amorphous InGaZnO4 of low density (5.53 g/cm³), O atom (bonded to 2 In and 2 Ga; 3.97 Å from the defect) at interstitial H (charge +1; as a hydroxyl; nearest metals Ga at 2.3 Å, In at 2.8 Å, In at 2.9 Å, In at 3.2 Å and In at 3.3 Å) by r²SCAN (remark: such values missed their lab check; a learned potential made the glass) => ¹⁷O quadrupolar coupling constant C_Q 3.88 MHz, electric-field-gradient (EFG) asymmetry η 0.51